Computed values

gaseous As(hmds)3, hmds: bis(trimethylsilyl)amido by PBE0-D3(BJ) → dipole moment 0.29 D, HOMO energy -5.92 eV, calculated HOMO-LUMO gap 5.62 eV, zero-point energy 1817.8 kJ/mol, standard entropy at 298 K 1082 J/(mol K), harmonic wavenumber of the strongest infrared band 870 cm-1
Cs–Ir pair (neutral atoms, isolated), lowest electronic state found, positive if the Ir end is positive by scalar-relativistic r2SCAN → dipole moment (0.4 Å apart) -3.71 D, dipole moment (0.45 Å apart) -4.81 D, dipole moment (0.5 Å apart) -2.16 D, dipole moment (0.6 Å apart) -2.67 D, dipole moment (0.7 Å apart) -3.85 D, dipole moment (0.8 Å apart) -0.07 D